Simulation summary

An O atom (bonded to 4 In; 3.04 Å from the defect) at interstitial H (charge -1; as H on metal; nearest metals Zn at 1.9 Å, In at 1.9 Å, In at 2.1 Å, In at 3.2 Å and In at 3.3 Å) in amorphous In-Ga-Zn oxide (In:Ga:Zn = 2:2:1) was studied in DFT (r2SCAN) (remark: not checked against measurements; a learned potential made the glass; usually not the lowest form at this charge; without the cell's charged background, about 0.2 eV higher per unit of positive charge; with the core hole its sign may differ), where its O 1s XPS binding energy shift (initial-state approximation) referenced to the mean of all O sites in the defect-free film equals 0.33 eV and its initial-state oxygen 1s core-electron binding energy minus that of the same atom without the defect equals 0.04 eV.
A Ga atom (bonded to 4 O; 3.16 Å from the defect) at an O vacancy holding one H (charge +1; as H on metal; the missing O was bonded to 2 In and 1 Ga; nearest metals Ga at 1.9 Å, In at 2.3 Å, In at 2.6 Å, Zn at 2.8 Å and In at 3.1 Å) in a-InGaZnO₄ obtained at a quenching rate of 270 K ps⁻¹ was studied in DFT (r2SCAN) (remark: such values missed their lab check; a learned potential made the glass), where its ⁷¹Ga C_Q equals 16.9 MHz and its η_Q equals 0.70.
Within DFT (r2SCAN), an O atom (bonded to 1 In, 1 Ga and 2 Zn; 3.03 Å from the defect) at an O vacancy holding two H (charge 0; as two H on metals; the missing O was bonded to 2 In and 2 Zn; nearest metals Zn at 2.1 Å, Zn at 2.2 Å, In at 2.2 Å, In at 2.5 Å and Zn at 3.5 Å) in a-In–Ga–Zn–O with cation ratio In:Ga:Zn = 1:1:2 (remark: such values missed their lab check; a learned potential made the glass) is found to have a NQCC C_Q for ¹⁷O of 3.84 MHz and a η_Q of 0.53.
the gas-phase dissociation HfOBr2 → HfOBr + Br was studied in r²SCAN-D4//ωB97X-D3(BJ) (remark: not checked against measurements), where its bond dissociation energy at 0 K equals 4.35 eV.
HF-induced Si–N bond breaking in water at the SiH-NH vertex of a Si₄(NH)₆ cage that represents silicon nitride and carries H at its remaining vertices (with 3 extra explicit water molecules and 1 M etchant, via an associative route) was studied in r²SCAN-D4/SMD//B3LYP-D4 (remark: this method missed its lab check), where its free energy of the pre-reaction complex with respect to the isolated reactants at 25 °C equals 5.5 kJ mol⁻¹, its first transition-state free energy referenced to the reactants at infinite separation (silicon–fluorine bond formation, 25 °C) equals 18.3 kJ mol⁻¹, its ΔG(separated reactants → intermediate adduct) at 25 °C equals -53.3 kJ mol⁻¹ and its free energy of the product complex with respect to the isolated reactants at 25 °C equals -123.6 kJ mol⁻¹.
Within r²SCAN+rVV10, the reaction Si-H + H2 → Si-H + H2 of one molecule with one Si-H bond in hydrogenated amorphous silicon, with 10% H (modelled as H12Si108) (at one 1.49 Å bond picked for a low transition state, with the attacked Si bonded to 2 H and 2 Si, and the leaving H to 1 Si, in the product) (remark: a learned potential made the glass) is found to have a Bader atomic charge Q of the attacked silicon centre of 1.45 e and a Bader charge q of the attacking H from the incoming molecule of -0.65 e.
The reaction HCl(g) → HCl(surface, split or whole) on initially bare GaN(10-10), after adsorbing 9.1 HCl per nm² (0.99 nm² cell) was studied in RPBE//r²SCAN+rVV10 (remark: not checked against measurements; a rebuilt layer, which a real surface needn't reach), where its integral reaction energy at this coverage, averaged from zero coverage equals -1.58 eV and its mean ΔE_rxn from 6.1 nm⁻² up to this coverage equals -0.22 eV.
a shorted capacitor of polar (Pca21) Hf0.5Zr0.5O2 (111) between Ru(0001) electrodes (6 cation planes thick, ordered alloy, hcp Ru strained to fit the film, abrupt single-domain model, polarization counted from cubic fluorite, with 1/2 O removed and 1/2 F added for each outermost cation at its top interface) was studied in PBEsol with a finer k-mesh on r²SCAN+rVV10 geometries (remark: not checked against measurements), where its energy per unit area for upward polarization relative to downward equals -0.11 J/m^2.
Within DFT (r2SCAN), Cu vacancy in CuAl2 in I4/mcm is found to have a relaxation volume in a 192-site supercell of -6.1 Å^3 and a vacancy-to-nearest-Cu distance of 2.33 Å.
amorphous-phase Si₂N₂O (cell size: 110 atoms, number of cells: 5) was studied in r²SCAN+rVV10 (remark: a learned potential made the glass), where its density equals 2.83 g/cm³.
Within rev-vdW-DF2, ZnO on W(110) (remark: some starts fell apart, so it may be short-lived) is found to have a shortest adsorbate-to-substrate Zn–W bond distance of 2.73 Å, a shortest adsorbate-to-substrate O–W bond distance of 1.81 Å and a Zn-O bond length of the adsorbed species of 2.09 Å.
the gas-phase reaction HfCp(NMe2)3 + H2O → Hf(NMe2)3(OH) + CpH was studied in ωB97M-V//PBE0-D3(BJ) (remark: not checked against measurements), where its ΔrH(298 K) equals 21.2 kJ mol⁻¹, its free energy change ΔG for the reaction at 298 K, 1 bar equals 3 kJ mol⁻¹, its free energy change ΔG for the reaction at 500 K, 1 bar equals -9 kJ mol⁻¹ and its free energy change ΔG for the reaction at 700 K, 1 bar equals -20 kJ mol⁻¹.
the NH/ScSi(010) adlayer (Sc/Si-terminated substrate, cell axes c < a < b) (A = 1.16 nm²) was studied in optB88-vdW//rev-vdW-DF2 (remark: not checked against measurements; lies above a mixture of thinner and denser layers in rev-vdW-DF2), where its average formation energy per adsorbate with respect to NH₃ and H₂ gases, 6.9 adsorbates/nm² equals -0.71 eV and its average formation energy per adsorbate with respect to NH₃ and H₂ gases, 12.0 adsorbates/nm² equals -0.59 eV.
The reaction O-[C3H9Si]* + GaMe3 → O-GaMe2* + [C3H9Si]Me (GaMe3 = trimethylgallium) at a full inhibitor layer of (dimethylamino)trimethylsilane (bound by SiMe3(NMe2) + H* → SiC3H9* + C2H7N; 2.7 per nm²) on amorphous Al2O3 with 7.2 OH per nm² (1.11 nm² cell) was studied in ωB97M-V//r²SCAN+rVV10 (remark: not checked against measurements; one patch of a glass that a learned potential made; the slab has a lower form), where its TS energy relative to separated reactants equals 1.11 eV, its ΔE‡ (from the adsorbed state) equals 1.75 eV, its energy change of reaction from isolated reactants to adsorbed products equals -0.19 eV and its energy of the separated products relative to the separated reactants equals 0.45 eV.
gaseous ZnCl(NMe2) (name: chloro(dimethylamido)zinc) was studied in ωB97M-V//ωB97X-D3(BJ), where its Zn(4s) character of the attached electron's orbital at the anion's equilibrium geometry equals 53 %, its Cl(3p) character of the attached electron's orbital at the anion's equilibrium geometry equals 9 %, its N(2p) character of the attached electron's orbital at the anion's equilibrium geometry equals 6 %, its N(2s) character of the attached electron's orbital at the anion's equilibrium geometry equals 4 %, its portion of the geometry-optimised anion's extra-electron orbital falling outside the shells occupied in the free atoms equals 23 % and its RMS orbital radius of the additional electron in the relaxed negative ion equals 2.1 Å.
The Mo_In-C_O complex in cubic diindium trioxide (charge +3, C1 symmetry, local vibrational mode: the highest of 2, an asymmetric O-C-Mo stretch) was studied in RPBE at r²SCAN's lattice (remark: its lab check passed, but had no case like this), where its harmonic frequency equals 1242 1/cm.
Within HSE06 on r²SCAN geometries, an O atom (bonded to 3 Ga; 3.93 Å from the defect) at interstitial H (charge +1; as a hydroxyl; nearest metals Zn at 2.5 Å, In at 2.5 Å, Ga at 2.5 Å, Zn at 2.6 Å and In at 2.7 Å) in a-In–Ga–Zn–O with cation ratio In:Ga:Zn = 1:3:2 (remark: such values missed their lab check; a learned potential made the glass) is found to have a NQCC C_Q for ¹⁷O of 5.48 MHz.
Within transition-state theory on r²SCAN+rVV10, a copper adatom on aluminum (111) (remark: this method missed its lab check on barriers; the prefactor is assumed, and may be tenfold off) is found to have a single-path rate of place exchange between adatom and surface atom at 25 °C of 1100 s⁻¹, a single-path rate of place exchange between adatom and surface atom at 100 °C of 81000 s⁻¹, a single-path rate of place exchange between adatom and surface atom at 250 °C of 1.1e+07 s⁻¹ and a single-path rate of place exchange between adatom and surface atom at 400 °C of 1.8e+08 s⁻¹.
Within CCSD(T)//PBE0-D3(BJ), the gas-phase reaction Ta(OH)5 → Ta(OH)4 + OH (remark: not checked against measurements) is found to have a bond-breaking enthalpy at 298 K of 477.5 kJ mol⁻¹.
gaseous SiOClBr⁺ (doublet, cation of: bromochlorooxosilicon) was studied in ωB97X-D3(BJ), where its R_Si–O equals 1.617 Å, its R_Si–Cl equals 1.938 Å, its R_Si–Br equals 2.085 Å, its θ(Br–Si–Cl) equals 127 °, its θ(Br–Si–O) equals 116 ° and its θ(Cl–Si–O) equals 116 °.
Within PBE0-D3(BJ)//ωB97X-D3(BJ), the loss of O⁻ from TaO₂H on gas-phase electron attachment to leave neutral Ta(O)H (remark: not checked against measurements; a ground state's spin is unsure) is found to have a thermochemical threshold E_th(0 K) of 5.66 eV.
Within DFT (r2SCAN), the pair of off-center substitutional O atoms on Ir sites in iridium (Ir) in Fm3̄m, No. 225 (periodic simulation cell of 108 sites) (remark: not checked against measurements; may include binding to the vacancy beside O; the two sharing one site, which wasn't tried, may be lower; the interaction reaches far, so further shells and periodic images may matter; only an order of magnitude, with no vibrational entropy) is found to have a log₁₀ K_eq for the pairing reaction X + Y ⇌ XY at 100 °C (dilute limit, concentrations normalized per host atom) of 9.4 and a log₁₀ K_eq for the pairing reaction X + Y ⇌ XY at 400 °C (dilute limit, concentrations normalized per host atom) of 5.2.
The point defect Oᵢ in o-hafnium(IV) oxide in Pca2₁, No. 29 (charge -1, spin 1/2, about C1 symmetry, nucleus: Hf with 7 O at 2.05 to 2.21 Å, 2.07 Å from the atom with the most spin) was studied in PBEsol on HSE06 geometries (remark: this charge is never the stable one; the electron may be partly the host's own), where its net unpaired spin inside the atomic Voronoi polyhedron equals -0.006 electrons.
Within transition-state theory on rev-vdW-DF2//r²SCAN+rVV10, GeH4 adsorbed on Cl-terminated Si₀.₅Ge₀.₅(100)-(2×1) (one Cl per dimer atom) (at a gas pressure of 10 Pa, in a 1.22 nm² simulation cell) (remark: not checked against measurements; one random arrangement of the alloy) is found to have a log10 of the fractional coverage of physisorbed or chemisorbed intact molecules in equilibrium with the gas at 250 °C, not counting reactions of -8.7.
O at a subsurface interstitial site of Pd(100) (1.6 × 10¹⁴ O atoms/cm², most stable position in the 2.15–4.3 Å depth range) was studied in RPBE on rescaled rev-vdW-DF2 geometries (remark: the same calculation in rev-vdW-DF2 missed its lab check on pure metals), where its E_abs (O reference: H₂O(g) − H₂(g), exothermic if < 0) equals 3.11 eV and its energy relative to adsorbed O equals 1.68 eV.
a free-standing (001) film of 6 cation layers cut from monoclinic (P21/c) ZrO2 (with 2 H2O taken up on each face per 27 Å² cell) was studied in HSE06 on r²SCAN+rVV10 geometries (remark: this method missed its lab check; sensitive to the arrangement of H; the k-mesh can miss a band edge), where its IE from the bulk valence band edge (two-face mean) equals 7.09 eV.
2D NbOCl₂ (monolayer, NbOI₂ prototype) (biaxial strain of +2%, optimized from a polar starting geometry) was studied in r²SCAN+rVV10 (remark: not checked against measurements), where its valence band maximum relative to the vacuum above (at X) equals -6.197 eV and its conduction band minimum at Y relative to the top vacuum level equals -5.000 eV.
carborundum (SiC) in F4̄3m, No. 216 ([100] tensile deformation with full transverse and shear relaxation) was studied in DFT-PBEsol, where its true stress at 30% elongation equals 90.7 GPa, its true stress at 32.5% elongation equals 92.2 GPa, its true stress at 35% elongation equals 91.7 GPa and its true stress at 37.5% elongation equals 89.7 GPa.
The reaction [C4H9O3P]H* + HfI4 → [C4H9O3P]HfI3* + HI at a full inhibitor layer of butylphosphonic acid (bound by BuPO3H2 + OH* → PC4H10O3* + H2O; 3.4 per nm²) on a-SiO₂ with an OH site density of 4.1 sites/nm² (at a gas pressure of 10 Pa, in a 1.45 nm² simulation cell) was studied in transition-state theory on r²SCAN+rVV10 (remark: not checked against measurements; one patch of a glass that a learned potential made; the slab has a lower form; with estimated vibrations), where its k_B T² d ln k/dT for the reaction from the adsorbed state at 250 °C equals 0.23 eV, its log10 of the frequency factor for reaction of the adsorbed molecule in s⁻¹ at 250 °C equals 13.1, its log10 of the surface reaction rate constant relative to the adsorbed state, k in s⁻¹, T = 250 °C equals 10.9 and its log10 of the reactive sticking probability at 250 °C equals 0.0.
Within LAK + Boltzmann transport with a constant mean free path, B11 ZrAg in P4/nmm (r2SCAN structure) (remark: the same calculation in r2SCAN missed its lab check) is found to have a 1/(e·abs(mean R_H)) at 295 K of 6.19 ×10²² cm⁻³ and a carrier Hall mobility normalised to a mean free path of 1 nm at 295 K of 0.741 cm²/Vs.
Within rev-vdW-DF2, the reaction SiCl2OH* → SiCl2* + OH* on Mo/Si-terminated tetragonal MoSi2(110) (remark: this method missed its lab check) is found to have an E_TS − E_IS, with the adsorbed reactant as initial state of 0.66 eV.
Within DFT (r2SCAN), a Ga atom (bonded to 4 O at 1.82 to 1.87 Å) in a-In–Ga–Zn–O with cation ratio In:Ga:Zn = 2:1:2 (quenched sample no. 1, free of defects) (remark: such values missed their lab check; a learned potential made the glass) is found to have a ⁷¹Ga C_Q of 11.1 MHz and a η_Q of 0.65.